With DFT (r2SCAN), we obtain for β-SrGe(PO4)2 a pressure derivative of the band gap of 76.8 meV/GPa, a calculated derivative of the band gap with respect to ln V of -5.86 eV and a K of 76.3 GPa.